DFT results

We ran LAK on r2SCAN geometries on an In atom (with a share of the trapped electrons; neighbours O at 2.06, 2.12, 2.46 and 2.51 Å; nearest metal In at 2.96 Å; 1.78 Å from the defect) at an O vacancy (charge 0; the missing O was bonded to 2 In and 1 Zn; nearest metals In at 1.8 Å, In at 1.9 Å, Zn at 2.0 Å, Ga at 3.0 Å and Zn at 3.4 Å) in melt-quenched amorphous InGaZnO₄ (quench rate 3 K/ps) (remark: such values missed their lab check, which had only other elements; a learned potential made the glass; the sign means little, as η is near 1) and found that its QCC C_Q for In-115 is 338 MHz and its asymmetry parameter η of the electric field gradient tensor is 0.99.
We ran DFT-r2SCAN on an In atom (bonded to 6 O at 2.14 to 2.25 Å) in non-crystalline In–Ga–Zn oxide with [In]:[Ga]:[Zn] = 3:1:2 (sample 3, generated by quenching, no defect introduced) (remark: such values missed their lab check, which had only other elements; a learned potential made the glass) and found that its QCC C_Q for In-115 is 168 MHz and its asymmetry parameter η of the electric field gradient tensor is 0.28.
We ran LAK on r2SCAN geometries on an In atom (bonded to 6 O at 2.11 to 2.28 Å) in amorphous In2O3 (defect-free, quenched sample 2) (remark: such values missed their lab check, which had only other elements; a learned potential made the glass) and found that its QCC C_Q for In-115 is 115 MHz.
When an In atom (bonded to 5 O; to 6 O without the defect; 2.27 Å from the defect) at an O vacancy (charge +2; the missing O was bonded to 2 In, 1 Ga and 1 Zn; nearest metals Zn at 2.0 Å, In at 2.3 Å, In at 2.4 Å, Ga at 2.5 Å and Ga at 2.7 Å) in non-crystalline In–Ga–Zn oxide with [In]:[Ga]:[Zn] = 4:2:3 is calculated with LAK on r2SCAN geometries (remark: such values missed their lab check, which had only other elements; a learned potential made the glass), the QCC C_Q for In-115 is 359 MHz.
We ran r2SCAN with semicore states on an In atom (bonded to 6 O at 2.14 to 2.40 Å) in a-InGaO (In:Ga = 3:1) (sample 4, generated by quenching, no defect introduced) (remark: such values missed their lab check, which had only other elements; a learned potential made the glass) and found that its QCC C_Q for In-115 is 117 MHz.
When an In atom (bonded to 5 O at 2.07 to 2.16 Å) in non-crystalline In–Ga–Zn oxide with [In]:[Ga]:[Zn] = 2:1:1 (sample 6, generated by quenching, no defect introduced) is calculated with HSE06 on r2SCAN geometries (remark: such values missed their lab check, which had only other elements; a learned potential made the glass), the QCC C_Q for In-115 is 207 MHz.
When an In atom (bonded to 5 O at 2.02 to 2.26 Å) in non-crystalline In–Ga–Zn oxide with [In]:[Ga]:[Zn] = 10:1:1 (sample 4, generated by quenching, no defect introduced) is calculated with DFT-r2SCAN (remark: such values missed their lab check, which had only other elements; a learned potential made the glass), the QCC C_Q for In-115 is -370 MHz and the asymmetry parameter η of the electric field gradient tensor is 0.49.
We ran DFT-r2SCAN on an In atom (neighbours O at 2.10, 2.12, 2.20, 2.21, 2.24 and 2.35 Å; nearest metal In at 3.14 Å; 2.74 Å from the defect) at interstitial H (charge +1; as a hydroxyl; nearest metals In at 2.5 Å, Ga at 2.7 Å, In at 2.7 Å, In at 2.9 Å and Ga at 2.9 Å) in non-crystalline In–Ga–Zn oxide with [In]:[Ga]:[Zn] = 2:1:2 (remark: such values missed their lab check, which had only other elements; a learned potential made the glass) and found that its QCC C_Q for In-115 is 177 MHz and its asymmetry parameter η of the electric field gradient tensor is 0.31.